Crystal & Symmetry & Method & Remark & Result \\
\hline
Hf1 Ir2 Ti1 & Imma & optB88-vdW & - & formation energy -0.9 eV per atom \\
As2 Ca1 Ge1 O8 & C2/m & DFT-r2SCAN & doubtful & hole mass (harmonic mean over directions) 1.938 m_e \\